Calculated properties

1. triclinic PbBa$_{2}$As$_{2}$O$_{8}$ (space group P1, no. 1): DFT-PBE m$_{e}$* 0.39 m_e